the gas-phase oxidative addition of CH3OH to IrCl(CO)3 to form IrH(CH3O)Cl(CO)3 was studied in transition-state theory with Eckart tunneling on CCSD(T)//ωB97X-D3(BJ) (remark: the same calculation in ωB97M-V missed its lab check on rates; may be far slower at low pressure; its basis overbinds saddles with such heavy atoms, so the barrier is probably too low), where its log10 of the high-pressure-limit rate constant (cm³ molecule⁻¹ s⁻¹) at 100 °C equals -36.4, its log10 of the high-pressure-limit rate constant (cm³ molecule⁻¹ s⁻¹) at 200 °C equals -31.8, its log10 of the high-pressure-limit rate constant (cm³ molecule⁻¹ s⁻¹) at 300 °C equals -28.7 and its log10 of the high-pressure-limit rate constant (cm³ molecule⁻¹ s⁻¹) at 400 °C equals -26.4.
the gas-phase abstraction Si(CH3)3(N(CH3)2) + CF3 → Si(CH2)(CH3)2(N(CH3)2) + CHF3 was studied in transition-state theory with Eckart tunneling on r2SCAN-D4//ωB97X-D3(BJ), where its log10 of the high-pressure-limit rate constant (cm³ molecule⁻¹ s⁻¹) at 100 °C equals -15.9, its log10 of the high-pressure-limit rate constant (cm³ molecule⁻¹ s⁻¹) at 200 °C equals -15.6, its log10 of the high-pressure-limit rate constant (cm³ molecule⁻¹ s⁻¹) at 300 °C equals -15.4 and its log10 of the high-pressure-limit rate constant (cm³ molecule⁻¹ s⁻¹) at 400 °C equals -15.2.